Calculated properties

W6Ta, slab model of the (10-10) surface, ≈10-Å-thick layer, film plane {541} in the underlying cubic frame, outermost W exchanged for Nb by r2SCAN meta-GGA → E_vac − EF 4.24 eV
Mo5V2(100) surface (C2/m), 9.6 Å thick film by HISS → E_vac − EF 4.22 eV
PtLaMg(100) surface (P4/nmm), 6.3 Å thick film by MACE-MPA-0 (machine-learned potential) → γ_surf 0.86 J/m2
AgCu3Al3 (R3m), (11-20) surface, 6.9 Å film by DFT (PBEsol) → γ_surf 1.26 J/m2
AlAuV4C2 (P-6m2) by MGGAC → DOS within ~0.4 eV of EF 0.557 states/eV per atom
ordered Cd0.25Zn0.5Hg0.25Te (I-4) by HSE06 hybrid DFT → formation energy from the elements -0.52 eV per atom
Cu4Pd (C2/m) by r2SCAN meta-GGA → minimum interatomic distance 2.515 Å
sodium acid fluoride (NaHF2) (Pnnm), Cd_Na defect, 1 in every 8 substituted by r2SCAN meta-GGA → M_tot per cell 1 Bohr magnetons, maximum atom-resolved spin moment 0.387 Bohr magnetons
Al3Pt2La2Mg (Cm) by PET-MAD-S 1.6 (machine-learned potential) → lowest optical phonon frequency at Γ (imaginary shown as negative) 67.14 cm^-1
AgTa7 (Im-3m) by EAM (force field) → atomic volume 18.1 Å³/atom
Co3FeSi4 (R3), V_Fe^{0} defect, 32 atoms/cell by HISS (remark: doubtful) → M_tot per cell 10 Bohr magnetons
Al2ZnNi3 (P4/mmm) by r2SCAN+rVV10 → formation energy from the elements -0.53 eV per atom